{"formula": "monoclinic TiVCN", "sg": "Cm", "xc": "r²SCAN", "volume per atom [Å³/atom]": 9}
{"formula": "trigonal Mo₂SeTe₃", "sg": "P3m1", "case": "+2% [112̄0] uniaxial strain, lateral dimensions fixed", "xc": "PBE+D3(BJ)", "⟨d_NN⟩ [Å]": 2.656, "shortest Te nearest-neighbour distance [Å]": 2.704, "first-shell Te bond distance (max.) [Å]": 2.728}
{"formula": "NaCl-type sodium hydride", "case": "uniaxial strain ε = +1.2% along [001]", "lab value": "unstrained NaH (B1, Fm-3m): refractive index = 1.47 (at 589 nm)", "xc": "GGA-PBEsol", "lowest optical phonon frequency at Γ (imaginary shown as negative) [cm⁻¹]": 486.9, "mean high-frequency relative permittivity": 3.244, "polarization-averaged long-wavelength refractive index": 1.801, "refractive index difference n_e − n_o": 0.008}
{"formula": "trigonal YIn₂ScN₄", "sg": "P3m1", "xc": "GGA-PBE", "computed minimum direct band gap [eV]": 0.872}
{"formula": "hexagonal PtRu₃", "sg": "P6̄m2", "case": "(0001) plane strained biaxially by -0.5%", "xc": "GGA-PBE", "computed bandgap energy [eV]": 0.0}
{"formula": "4H-silicon carbide", "case": "(112̄0) plane strained biaxially by +1%", "lab value": "unstrained SiC (4H, P63mc): band gap = 3.26 eV (300 K)", "xc": "LDA", "computed bandgap energy [eV]": 2.1}
{"formula": "orthorhombic PbZn₄MnLa₂", "sg": "Cmcm", "xc": "GGA-PBE", "computed gap between occupied and unoccupied bands at the sampled k-points (may overestimate the band gap, reported as 0 below 0.1 eV) [eV]": 0.00}
{"formula": "monoclinic GeSi₅", "sg": "C2/m", "case": "uniaxial strain ε = -3% along [010]", "xc": "Tersoff (force field)", "strain energy [meV atom⁻¹]": 8.131, "tension-positive uniaxial stress [GPa]": -4.132}
{"formula": "Hg3SeTe2", "sg": "P3m1", "xc": "PET-OMAD-S (machine-learned potential)", "E_f [eV/atom]": -0.1}
{"formula": "cubic ZrHfSnPbO₆", "sg": "F4̄3m", "case": "using the PbSnHfTiO₆ cell parameters", "xc": "GGA-PBEsol", "harmonic average of the effective mass of holes over crystal directions [m₀]": 0.374}
{"formula": "LiBiTi2O6", "sg": "R3", "case": "-2% biaxial strain in the (0001) plane", "xc": "r²SCAN", "remark": "doubtful", "harmonic average of the effective mass of holes over crystal directions [m₀]": 2.010}
{"formula": "monoclinic GeSiO₄", "sg": "C2", "xc": "PBE+D3(BJ)", "effective mass of electrons [m₀]": 0.59}